Calculated properties

Rb2Nd2PaS6 in C2/m by r2SCAN+rVV10 => me* (18° from [101]) 1.1 m0, me*[010] 1.3 m0, me* (11° from [10−1]) 1.6 m0
Au1 Br2 Rb1 in No. 166 by r2SCAN+rVV10 => me* (∥ ab) 0.83 m0, me* along c 0.40 m0
As1 La1 O1 Zn1 in No. 166 by r2SCAN => me* (∥ ab) 0.27 m0, me* along c 2.3 m0
Co1 La2 O6 Zn1 in No. 148 by r2SCAN+U => me* (∥ ab) 1.2 m0, me* along c 2.0 m0
Na3NiCr3S8 in R-3m by r2SCAN => me* (∥ ab) 0.57 m0, me* along c 1.2 m0
Na3NpPu2Se6 in C2/m by r2SCAN+rVV10 => me*[100] 9.1 m0, me*[010] 9.7 m0
Cd2 Cl1 P1 in No. 122 by r2SCAN+rVV10 => me* (∥ ab) 0.17 m0, me* along c 0.19 m0
C6H14N2O9 in No. 15 by r2SCAN+rVV10 => me*[010] 2.0 m0, electron effective mass at 8° from the normal to the bc plane 6.6 m0, effective mass of electrons at an angle of 8° to the crystallographic c axis 9.5 m0
Cl12 N1 Nb1 P2 in No. 15 by r2SCAN+rVV10 => effective mass of electrons at an angle of 20° to the crystallographic c axis 6.9 m0, electron effective mass at 20° from the normal to the bc plane 13 m0, me*[010] 26 m0
F7 Pu1 Tc1 in No. 4 by r2SCAN => electron effective mass in a direction tilted 6 degrees from the a axis 3.5 m0, me*[010] 5.2 m0, electron effective mass at 6° from c* 9.1 m0
Zn2P2O7 (dizinc pyrophosphate) in No. 2 by r2SCAN => me* (10° from [110]) 0.41 m0, me* (11° from [101]) 0.44 m0, me* (11° from [1−1−1]) 0.49 m0
Cl8 Cs1 K2 Zr1 in No. 10 by r2SCAN+rVV10 => me*[100] 0.070 m0
C8H2CdCl2O4 in P21/c by r2SCAN+rVV10 => me* along c 2.1 m0, me*[010] 12 m0
Cu1 Mg1 O12 P3 Ti1 in No. 161 by r2SCAN => me* (∥ ab) 12 m0, me* along c 18 m0
C14H17NO6S in No. 2 by r2SCAN+rVV10 => me* (7° from [1−10]) 1.9 m0, me* (8° from [110]) 8.1 m0
Cl3 F2 Rb3 Tl2 in No. 139 by r2SCAN+rVV10 => me* (∥ ab) 0.85 m0